Crystal & Space group & System & Theory & Remark & Total magnetic moment per atom [μB per atom] \\
\hline
W2V2STe7 & P3m1 & +2% biaxial strain in the (0001) plane & HSE & - & 0.17 \\
tetragonal Co$_4$Cu$_5$ & No. 139 & - & LDA (VWN) & - & 0.68 \\
tetragonal Ca$_2$CrO$_3$Br & No. 129 & - & HSE12 & not the ground state & 0.43 \\
orthorhombic RhCo$_3$Ni$_2$ & No. 38 & biaxial ε$_∥$ = +1.2%, (001) plane & GGA-PBEsol & - & 1.22 \\
BaLaFeSnO6 & Pc & on the lattice of SrLaFeSnO6 & GGA-PBEsol & - & 0.50 \\
LiZrCoSi & P42/mmc & - & HSE & - & 0.24 \\
rhombohedral VSe$_2$ & No. 160 & at 0.5 GPa & r²SCAN & - & 0.33 \\
CeCu3B & Pm-3m & on the lattice of CeRh3B & r²SCAN & doubtful & 0.29 \\
tetragonal Rh$_8$Co & No. 139 & at 8 GPa & LDA (VWN) & - & 0.08 \\
CsCl-type MnPd & - & biaxial ε$_∥$ = +1.2%, (001) plane & r²SCAN & not the ground state & 2.27 \\
MnLi2SiTe4 & I-42m & - & TASK & - & 0.62 \\
monoclinic OsInO$_4$ & No. 14 & - & GGA-PBEsol & - & 0.07 \\
monoclinic MnRhCl$_6$ & No. 5 & FM configuration & BEEF-vdW & - & 0.50 \\
trigonal Pr$_2$O$_2$Te & No. 164 & - & MS-B86bl & - & 0.80 \\
monoclinic FeOI & No. 13 & - & BEEF-vdW & - & 0.00 \\
trigonal Ba$_3$NbFe$_2$S$_9$ & No. 164 & - & GGA-PBEsol & - & 0.45 \\
wurtzite MnS & - & at 1 GPa & HSE & not the ground state & 2.50 \\
LiY2RuO6 & C2/m & at 20 GPa & PBEsol+SOC & - & 0.29 \\
tetragonal Fe$_6$Co$_3$PdNi$_2$ & No. 123 & - & GGA-PBEsol & - & 1.88 \\
Mn2YC2 & #139 & ferromagnetic order & TASK & - & 0.53 \\
trigonal RuAg$_3$Co$_2$ & No. 156 & with the lattice vectors of RuNi$_3$Co$_2$ & GGA-PBEsol & - & 0.39 \\
MnGeCl4 & C2/m & - & HSE & - & 0.83 \\
orthorhombic ZrMnIr & No. 74 & (001)-plane biaxial strain: +1.5%, cell clamped out of plane & r²SCAN & - & 0.00 \\
monoclinic Fe$_2$Ni$_3$Pd$_4$ & No. 12 & - & optPBE-vdW & - & 0.99 \\